DFT results

bare Ir(111), surface Ir atom (bonded to 9 Ir, and to N of the adsorbate; 0.1 Å above the adsorbate-free surface's top heavy atom) beside intact adsorbed NMe3, coverage 0.98 per nm²
functional: r²SCAN+rVV10
smallest bond length d(Ir–Ir): 2.73 Å
largest bond length d(Ir–Ir): 2.77 Å
r(Ir_surf–N_ads): 2.25 Å